Calculated properties

## an isolated pair of neutral C and Sc atoms, lowest electronic state found, spin-unrestricted
scalar-relativistic r2SCAN results
net number of unpaired electrons at 0.4 Å: 1
net number of unpaired electrons at 0.45 Å: 1
net number of unpaired electrons at 0.5 Å: 1
net number of unpaired electrons at 0.6 Å: 1
net number of unpaired electrons at 0.7 Å: 1
net number of unpaired electrons at 0.8 Å: 1

## TiNi<sub>2</sub>Cu in Pmmn, orthorhombic, upper face (101), I along [010], single grain, diffuse surfaces (p = 0), lattice parameters with a less than b
r2SCAN + a Boltzmann size-effect model results
remark: not checked against measurements; its bulk resistivity comes from a calculation that missed its lab check
295 K resistivity of a 5 nm-thick film: 24.0 μΩ cm
295 K resistivity of a 10 nm-thick film: 18.2 μΩ cm
295 K resistivity of a 20 nm-thick film: 15.2 μΩ cm

## alpha-quartz SiO<sub>2</sub>, interstitial gold (Au<sub>i</sub>), total magnetization (μB): 1 for q = 0, 0 for q = -1, metastable minimum for q = 0
HISS results
remark: one charge is never the lowest (negative U); such values missed their lab check
vertical luminescence energy for conduction-band electron capture, initial defect charge 0: 3.97 eV
vertical defect-to-conduction-band transition energy, initial charge -1: 6.08 eV
classical (Franck-Condon) emission energy for radiative hole capture at charge -1: 2.90 eV
vertical optical transition energy for hole ionization at q = 0: 5.00 eV

## gas-phase reaction HfF4(py) → HfF4 + pyridine, py: pyridine
a collision-limit estimate on r2SCAN-D4//PBE0-D3(BJ) results
remark: not checked against measurements
upper bound on log10(k∞/s⁻¹) at 200 °C: 5.9
upper bound on log10(k∞/s⁻¹) at 300 °C: 7.9
upper bound on log10(k∞/s⁻¹) at 400 °C: 9.4

## the Σ5 (001) twist grain boundary in bcc W
PBEsol results
remark: the same calculation in r2SCAN missed its lab check
grain-boundary energy, γ<sub>GB</sub>: 2.829 J/m²

## aqueous acid attack by H<sub>3</sub>O⁺ on cluster-modeled SiO<sub>2</sub> (SiF<sub>3</sub>-OSi(OH)<sub>3</sub>) with hydrolytic Si-O bond rupture, plus 3 explicit H2O, etchant conc. 1 M, proceeding associatively
PBE0-D3(BJ)/SMD//B3LYP-D4 results
remark: this method missed its lab check; probably too high, as the hydronium must stay beside the bond
G<sub>rel</sub> of the 3rd intermediate (adduct, T = 25 °C, zero at isolated reactants): 59.4 kJ mol⁻¹
ΔG‡ of TS4 (Si–O bond scission) measured from the separated reactants at 25 °C: 68.4 kJ mol⁻¹
Gibbs free energy of the product complex relative to the separated reactants at 25 °C: 45.6 kJ mol⁻¹

## the gas-phase reaction Ni(CO)3(NH3) → Ni(CO)3 + NH3
a collision-limit estimate on r2SCAN-D4//PBE0-D3(BJ) results
remark: not checked against measurements
upper bound on log10(k∞/s⁻¹) at 200 °C: 8.5
upper bound on log10(k∞/s⁻¹) at 300 °C: 10.0
upper bound on log10(k∞/s⁻¹) at 400 °C: 11.1

## a stack of WS2, MoS2 and WS2 (bottom to top) in AbA BcB CaC stacking, sites lettered from the bottom, anions in capitals, strained to a common lattice
optB86b-vdW results
remark: not checked against measurements
VBM relative to the vacuum level above: -5.527 eV
conduction band edge with respect to the vacuum level above the slab: -4.407 eV

## Ta(CH<sub>3</sub>OH)(CH<sub>3</sub>O)<sub>2</sub>N(ads) on nitrogen-terminated ε-TaN(10-11)
optB88-vdW//rev-vdW-DF2 results
remark: the same calculation in rev-vdW-DF2 missed its lab check
E<sub>f</sub> [Ta(s)/CH<sub>4</sub>(g)/H<sub>2</sub>O(g)/NH<sub>3</sub>(g)/H<sub>2</sub>(g) references]: -3.14 eV

## gas-phase reaction BiMe2(SH) → BiMe2 + SH
a collision-limit estimate on r2SCAN-D4//PBE0-D3(BJ) results
remark: not checked against measurements
upper bound on log10(k∞/s⁻¹) at 200 °C: -9.7
upper bound on log10(k∞/s⁻¹) at 300 °C: -5.0
upper bound on log10(k∞/s⁻¹) at 400 °C: -1.7

## solid Sn(C5H4NSe)2(Me)2 (C5H4NSe has SMILES [Se-]c1ccccn1), molecular crystal, space group Pna21, 8 formula units per primitive cell
rev-vdW-DF2 results
⟨Sn–Se⟩: 2.675 Å
⟨Sn–C⟩: 2.155 Å
shortest C···H contact between neighbouring molecules: 2.63 Å
shortest intermolecular d(C···C): 3.34 Å
shortest intermolecular d(Se···Se): 3.47 Å

## [AuBr<sub>3</sub>(H<sub>2</sub>O)]⁰(aq), singlet with a square-planar ligand arrangement
ωB97M-V/SMD//B3LYP-D4 with no outer waters results
HOMO eigenvalue: -9.900 eV
LUMO energy (may be a diffuse state): -2.720 eV
implicit solvation energy: -70.2 kJ mol⁻¹
magnitude of the dipole moment: 7.59 D

## m-HfO<sub>2</sub>, interstitial iridium (Ir<sub>i</sub>), spin magnetic moments of 1 and 0 μB in charge states +4 and +3, respectively
DD-r2SCAN results
remark: an unsure charge correction; such values missed their lab check
vertical luminescence energy for conduction-band electron capture, initial defect charge +4: 4.49 eV
vertical defect-to-conduction-band transition energy, initial charge +3: 6.26 eV

## bare Cu(111) surface, tricarbonyl(trimethylenemethane)ruthenium adsorbed on a full inhibitor layer of benzenethiol (bound by PhSH → C6H5S* + ½ H2; 5.4 per nm²), lateral cell area 1.48 nm², under 10 Pa of gas
transition-state theory on r2SCAN+rVV10 results
remark: not checked against measurements; with estimated vibrations
log10(equilibrium coverage) of the molecularly adsorbed species at 250 °C, as a fraction of sites and with reactions neglected: -10.7

## alpha-Al<sub>2</sub>O<sub>3</sub> in R-3c, rhombohedral, silicon dopant on an aluminum site (SiAl), charge state -1, free-carrier scattering neglected, defect concentration 1 × 10²⁰ cm⁻³, directionally averaged
HSE06 (partly with r2SCAN force constants) + T-matrix and Boltzmann transport results
remark: the same calculation in r2SCAN missed its lab check on dopants that give free carriers; the defect's scattering is probably a little low
phonon heat conductivity at a temperature of 200 K: 43.6 W/(m·K)
phonon heat conductivity at a temperature of 400 K: 20.3 W/(m·K)
phonon heat conductivity at a temperature of 600 K: 14.0 W/(m·K)

## near-interfacial V_O defect with one N atom added, a-SiO<sub>2</sub> on a-InGaZnO<sub>4</sub>, model #2, distance from interface 1 into the amorphous InGaZnO<sub>4</sub>: 6.6 Å
r²SCAN results
remark: one site in one model; a nearby site is lower; a lower state of another sort isn't counted; a lower structure may be missing; not checked against measurements
ΔE of the passivation reaction with N<sub>2</sub> molecules as reference, E<sub>F</sub> = midgap of a-InGaZnO<sub>4</sub> (ΔE < 0 exothermic): 0.46 eV
ΔE of the reaction defect + NH<sub>3</sub> → passivated defect + 3/2 H<sub>2</sub> at E<sub>F</sub> = midgap of amorphous InGaZnO<sub>4</sub> (ΔE < 0 exothermic): 1.45 eV

## wurtzite GaN in P63mc, interstitial O, charge -1, spin 1/2, about Cs symmetry
r2SCAN on HSE06 geometries results
remark: this charge is never the stable one
net unpaired spin on all gallium atoms combined: 0.00 electrons
net unpaired spin on all nitrogen atoms combined: 0.74 electrons
net unpaired spin on all oxygen atoms combined: 0.26 electrons

## clean (110)-oriented RuAl surface, Si atom (in ClSi; bonded to Cl, and to 2 Ru of the surface) of reacted Si2Cl6 (split into Cl3Si2 (on Ru) and 3 × Cl (on Al and Ru)), surface concentration Γ = 1.00 nm⁻²
PBEsol ΔSCF on r2SCAN+rVV10 geometries results
remark: its lab check passed, but had no case like this; other products may be lower
binding energy of the Si 2p3/2 photoemission line (zero at the Fermi level, calibrated using one measured line): 100.27 eV

## HCl on the hydroxylated (111) surface of cubic bixbyite Y<sub>2</sub>O<sub>3</sub>, 3.1 bridging OH nm⁻², associative (non-dissociative) adsorption at 0.52 nm⁻²
r2SCAN+rVV10 results
remark: at best metastable, as a reacted form is lower in r2SCAN+rVV10
min. d(Cl–Y), adsorbate Cl to surface Y: 3.18 Å
maximum change in Cl–H bond length upon adsorption: 0.008 Å

## interstitial O in the Ru(0001) subsurface, O coverage 5.2 atoms/nm² (3 per cell), most weakly bound atom at its most stable subsurface site within 2.15 Å of the surface, the rest staying adsorbed
rev-vdW-DF2 results
O height above the topmost atoms of the clean surface: -1.11 Å
r(O–nearest Ru): 1.89 Å
r(O···O) to the closest other O in the layer: 3.29 Å
Bader charge of the oxygen atom: -0.88 e

## gas-phase dissociative ionization e⁻ + Ir(thd)(CO)2 → Ir(CO)2⁺ + thd + 2 e⁻, thd: 2,2,6,6-tetramethyl-3,5-heptanedionato
B2GP-PLYP-D3(BJ)//ωB97X-D3(BJ) results
remark: not checked against measurements; a ground state's spin is unsure
thermochemical reaction threshold ΔE(0 K): 13.44 eV

## CHCHCHCHCCHO adsorbed on Ir(211)
rev-vdW-DF2 results
remark: this method missed its lab check
E<sub>form</sub> (ref. CH<sub>4</sub>(g), H<sub>2</sub>O(g), H<sub>2</sub>(g)): 4.71 eV

## a-HfO<sub>2</sub>/a-Al<sub>2</sub>O<sub>3</sub> stack, Al atom (bonded to 5 O at 1.82 to 1.97 Å; 1.6 Å from the defect's centre; 0.1 Å into the amorphous HfO2 from the interface) at an O vacancy (charge +1; spin moment 1 μB; 1.7 Å into the amorphous HfO2 from the interface) in a stack
r2SCAN ΔSCF on HSE06 geometries results
remark: atoms' shifts narrowly missed their lab check; one small model of the interface; the mean of any spin-split line; includes a wider rearrangement of the stack; the carrier is trapped on other atoms nearby; the frozen core made Al's shifts 12% off in test molecules
Al 2p core-level shift relative to the same atom in the defect-free structure: -0.09 eV

## reaction Mo((CH3)3CN)2(N(CH3)2)2* → Mo((CH3)3CN)2(CH3NCH2)(N(CH3)2)* + H* on Mo/N-terminated β-Mo2N(001)
harmonic transition-state theory on optB88-vdW//rev-vdW-DF2 results
remark: the same calculation in rev-vdW-DF2 missed its lab check on barriers; the program warned about an electronic state
log10(k<sub>f</sub>/s⁻¹) at 200 °C: 4.6
log10(k<sub>f</sub>/s⁻¹) at 300 °C: 6.0
log10(k<sub>f</sub>/s⁻¹) at 400 °C: 7.0
log10 of the reverse rate coefficient in s⁻¹ per surface site at 300 °C, for unit coverages of the reacting species: 4.7
log10 of the reaction probability per gas-surface collision at 300 °C: 0.0

## reversible dissociation of C<sub>6</sub>H<sub>9</sub>NO<sub>6</sub>(aq) to C<sub>6</sub>H<sub>8</sub>NO<sub>6</sub>⁻(aq) and H⁺(aq), ligand, in any protonation state: nitrilotriacetate
r2SCAN-D4/SMD//B3LYP-D4 with 12 explicit outer waters results
remark: the method's mean absolute error on like measurements is 2.0 log units; a structure keeps a stray imaginary mode
acidity constant pK_a at 25 °C: 0.6

## ZnO, cobalt dopant on a zinc site (CoZn), charge 0, spin 3/2, about C3v symmetry, nucleus: Co with 4 O at 1.97 to 1.99 Å, part of the defect and with the most spin
DD-PBE0 on HSE06 geometries results
Voronoi spin population of the atom: 2.719 electrons

## C in Fd-3m, cubic, substitutional oxygen dopant (OC), charge -1, spin 1/2, about Cs symmetry, nucleus: C with 3 C at 1.47 to 1.49 Å, with the most spin
DD-PBE0 on HSE06 geometries results
isotropic ¹³C hyperfine coupling constant: 150 MHz
dipolar ¹³C hyperfine coupling constant T (A∥ = a<sub>iso</sub> + 2T): 60.2 MHz
Voronoi spin population of the atom: 0.502 electrons

## the aqueous equilibrium [VO2(H2O)4]⁺ + Cl⁻ + H⁺ ⇌ [VOCl(OH)(H2O)3]⁺ + H2O
DLPNO-CCSD(T)/CBS//B3LYP-D4 plus ωB97M-V/SMD solvation with no outer waters and a literature proton hydration energy results
remark: not checked against measurements, and ωB97M-V/SMD's mean absolute error on binding constants is 8.1 log units
common logarithm of the reaction equilibrium constant at 25 °C: -0.6

## gas-phase reaction e + ZrI → I⁺ + Zr + 2e
B2GP-PLYP-D3(BJ)//ωB97X-D3(BJ) results
remark: not checked against measurements; includes a large, rough spin-orbit shift; a ground state's spin is unsure; an atom's spin-orbit lowering may be too small
thermochemical reaction threshold ΔE(0 K): 13.59 eV

## rutile SnO<sub>2</sub>, interstitial platinum (Pt<sub>i</sub>)
HSE06 results
remark: a lower state may be missing; spin-orbit coupling matters here, and is left out; less sure for a partly filled d or f shell; a charge may not be stable; the host's gap may be too narrow; this method missed its lab check
ε(4+/3+) − E<sub>v</sub>: 1.56 eV
E<sub>c</sub> − ε(4+/3+): 1.30 eV
ε(3+/2+) − E<sub>v</sub>: 1.57 eV
E<sub>c</sub> − ε(3+/2+): 1.29 eV

## gas-phase reaction YCp2(OH) → YCp2 + OH
a collision-limit estimate on r2SCAN-D4//PBE0-D3(BJ) results
remark: not checked against measurements
upper bound on log10(k∞/s⁻¹) at 200 °C: -39.9
upper bound on log10(k∞/s⁻¹) at 300 °C: -29.9
upper bound on log10(k∞/s⁻¹) at 400 °C: -23.0

## Si, interstitial tantalum (Ta<sub>i</sub>), spin magnetic moments of 3 and 2 μB in charge states +2 and +1, respectively
DD-r2SCAN results
remark: the spin is unsure; such values missed their lab check
lattice relaxation energy in charge state +2, starting from the relaxed structure of charge state +1: 0.08 eV
S (q = +2, from the q = +1 geometry): 2.7
ħΩ (charge +2, +2/+1 configuration coordinate): 28 meV
lattice relaxation energy in charge state +1, starting from the relaxed structure of charge state +2: 0.08 eV
S (q = +1, from the q = +2 geometry): 2.6
ħΩ (charge +1, +2/+1 configuration coordinate): 29 meV